Computed values

DFT-HSE06 gives CaHgCl2 [R-3m] a calculated E_gap of 3.62 eV.